DFT results

Q: What does r2SCAN+rVV10 give for an unsupported 4-cation-layer (101) slab cleaved from ferroelectric o-Hf<sub>0.5</sub>Zr<sub>0.5</sub>O<sub>2</sub> (Pca21) (polar axis c, Hf and Zr in alternate planes, 1×2 cell, with 1 × (O²⁻ added on the positive face and O²⁻ taken off on the negative face) per 74 Å² cell) (remark: not checked against measurements)?
A: The energy of the crystal that it was cut from relative to the bulk monoclinic (P21/c) phase is 38.7 meV per cation.

Q: What does r2SCAN on r2SCAN+rVV10 geometries give for a free-standing ZrO<sub>2</sub> slab (parent phase: non-polar orthorhombic Pbcn, orientation: (110), cation layers: 3) (indexed on a 5.0 × 5.6 × 5.2 Å cell, bare) (remark: not checked against measurements)?
A: The energy of the crystal that it was cut from relative to the bulk monoclinic (P21/c) phase is 125.9 meV per cation.

Q: What does LDA on r2SCAN+rVV10 geometries give for a free-standing (110) film of 6 cation layers cut from tetragonal (P42/nmc) HfO2 (indexed on a 3.6 × 3.6 × 5.2 Å cell, with 1 H2O taken up on each face per 26 Å² cell) (remark: not checked against measurements)?
A: The energy of the crystal that it was cut from relative to the bulk monoclinic (P21/c) phase is 114.6 meV per cation.